Computed values

compound, symmetry, case, theory, remark, calculated energy gap [eV], experiment
LiNbO3-type ZnSnO3, R3c, -0.75% biaxial strain in the (11-20) plane, HSE06 hybrid DFT, -, 3.20, unstrained ZnSnO3 (R3c): band gap = 3.4 eV
C₂₈H₂₀N₂O₄, C2/c, -, HSE06+D3(BJ), -, 1.73, -
Ba2SnZr3O9, P4/mmm, -, PBE0@PBE, -, 5.03, -
CrGe₂, P6₂22, -, HSE06 hybrid DFT, -, 1.15, -
Pb5CdSe3Te3, P3m1, -3% biaxial strain in the (11-20) plane, HSE06 hybrid DFT, -, 0.83, -
MgHg₂Zn₂Te₅, R3m, "R3m-ordered, unlike-pair fraction 36%", HSE12s, -, 1.09, -
ScBiS3, R3c, +1% biaxial strain in the (0001) plane, B3LYP, -, 2.91, -
Y3P2Bi, P-3m1, at 1 GPa, r2SCAN meta-GGA, -, 0.00, -
Cd₂Al₂Te₅, P-3m1, -, HSE06+D3(BJ), -, 0.64, -
AgGaTe₂, P-4m2, -, r²SCAN0, -, 1.43, "AgGaTe2 (chalcopyrite, I-42d): band gap = 1.31 eV (300 K, direct)"
Cd₃Zn₃Se₅Te, P3m1, -, r2SCAN meta-GGA, -, 0.92, -
6H hexagonal perovskite Ba₃SrTa₂O₉, -, under 9 GPa, optPBE-vdW, -, 3.97, -
TaRhAl₅, P4/mmm, keeping the ZrRhAl₅ lattice, r2SCAN meta-GGA, -, 0.00, -
C₈H₆N₂O₂Te₄, P-1, "(010)-plane biaxial strain: +2%, cell clamped out of plane", r2SCAN meta-GGA, doubtful: the gap is so narrow that the bands may be crossed or inverted, 0.08, -
WO3, P-421m, -, HSE06 hybrid DFT, -, 2.45, WO3 (P21/c): band gap = 2.7 eV (n-type)
SrCaO2, P-3m1, P-3m1 order with 25% unlike pairs, HSE06 hybrid DFT, -, 4.62, -
Magnéli phase Ti₉O₁₇, -, -, r²SCAN+D3(BJ)-ATM, -, 0.00, -
PtS₂Cl₆, P-1, under 4 GPa, B3PW91, -, 3.31, -
Ba2NiP2, I4/mmm, -, DFT (PBEsol), -, 0.00, -
HgWO₄, Cmcm, -, r2SCAN meta-GGA, -, 1.49, -
Zn₆TeS₅, P31m, -, r2SCAN meta-GGA, -, 2.31, -
In₂GaP₃, P-4m2, -, r²SCAN0, -, 2.51, -
Nb₃Hf₂Ta₃C₈, P2/m, -, HSE12s, -, 0.00, -
BaOsGeO₆, P-31c, -, GW (G₀W₀@HSE06), -, 2.22, -
Mg2Cd5S7, R3m, -, r²SCAN+rVV10, -, 1.88, -
Ca₄CdSn₂, R-3m, keeping the Ca₄ZnSn₂ lattice, DFT (PBEsol), -, 0.00, -
Kr, Fm-3m, under 4 GPa, HSE06+D3, -, 9.01, Kr (solid) at ambient pressure: band gap = 11.6 eV (between occupied and unoccupied single-particle bands)
Zn₂Cd₂S₂SeTe, Aem2, -, PBE0, -, 2.34, -
Hf5Co, Cmmm, -, r2SCAN meta-GGA, -, 0.00, -
HfFe₆Ge₆, P6/mmm, "(10-10) biaxial strain, ε = -1.6%", BLYP, -, 0.00, -
S, C2/m, under 8 GPa, rev-vdW-DF2, -, 0.00, S (Fddd) at ambient pressure: band gap = 2.6 eV (300 K)
AgCuHgGeS₄, Ama2, -, DFT (PBEsol), -, 0.00, -